Simulation summary

Formula  Space group  System  Method  Remark  HSE06 migration energy for vacancy-mediated O diffusion along the most favorable pathway [eV]
PbGe2O6  P42/mnm, no. 136  ion: O, by: vacancy, directions: 1  a search for hops corrected in HSE06 (with a learned potential, which alone relaxed some or all structures)  here with no correction for the supercell's size  0.84
rock-salt baria  Fm-3m, no. 225  -  HSE06 (on a learned potential's structures, which DFT didn't relax again where its forces were small, with any size correction from that potential's own relaxations, and in HSE06's lattice)  -  0.80
Ni2AlO2(BO3)  Pbam  -  a search for hops corrected in HSE06 (with a learned potential, which alone relaxed some or all structures)  here with no correction for the supercell's size  1.56
Sr3Fe2O5  Immm, no. 71  ion: O, by: vacancy, directions: 1  a search for hops corrected in HSE06 (with a learned potential, which alone relaxed some or all structures)  here with no correction for the supercell's size  0.78
hexagonal perovskite Ba5Ta4O15  -  -  HSE06 (on a learned potential's structures, which DFT didn't relax again where its forces were small, with any size correction from that potential's own relaxations, and in HSE06's lattice)  here with no correction for the supercell's size  1.39
1T-Li2NiO2  -  -  a search for hops corrected in HSE06 (with a learned potential, which alone relaxed some or all structures)  here with no correction for the supercell's size  1.64
hexagonal barium metatitanate  -  -  HSE06 (on a learned potential's structures, which DFT didn't relax again where its forces were small, with any size correction from that potential's own relaxations, and in HSE06's lattice)  -  1.44
BaSr3Ti4O12  P4/mmm, no. 123  -  HSE06 (on a learned potential's structures, which DFT didn't relax again where its forces were small, with any size correction from that potential's own relaxations, and in HSE06's lattice)  here with no correction for the supercell's size  0.67
Sr3LaZnRuO8  Amm2, no. 38  -  a search for hops corrected in HSE06 (with a learned potential, which alone relaxed some or all structures)  here with no correction for the supercell's size  0.54
Gd3InO6  Ia-3, no. 206  ion: O, by: vacancy, directions: 1  a search for hops corrected in HSE06 (with a learned potential, which alone relaxed some or all structures)  here with no correction for the supercell's size  0.82
monoclinic CuNb2O6  P21/c  -  HSE06 (on a learned potential's structures, which DFT didn't relax again where its forces were small, with any size correction from that potential's own relaxations, and in HSE06's lattice)  here with no correction for the supercell's size  0.98
Ba6Mn5O16  Cmce, no. 64  -  a search for hops corrected in HSE06 (with a learned potential, which alone relaxed some or all structures)  here with no correction for the supercell's size  0.49
Ruddlesden-Popper Ba2SnO4  I4/mmm  -  HSE06 (on a learned potential's structures, which DFT didn't relax again where its forces were small, with any size correction from that potential's own relaxations, and in HSE06's lattice)  here with no correction for the supercell's size  0.52
columbite-type tin(IV) oxide  -  -  HSE06 (on a learned potential's structures, which DFT didn't relax again where its forces were small, with any size correction from that potential's own relaxations, and in HSE06's lattice)  here with no correction for the supercell's size  1.47
perovskite lanthanum lutetium oxide  -  ion: O, by: vacancy, directions: 1  a search for hops corrected in HSE06 (with a learned potential, which alone relaxed some or all structures)  here with no correction for the supercell's size  0.46
SrLaMnNbO6  Pc  -  HSE06 (on a learned potential's structures, which DFT didn't relax again where its forces were small, with any size correction from that potential's own relaxations, and in HSE06's lattice)  here with no correction for the supercell's size  0.86